Crystal  Space group  System  Theory  Density of states within about 0.4 eV of the Fermi level [states/eV per atom]
La3YSb4  Cmmm  neutral He interstitial, 32-atom cell  HSE  0.081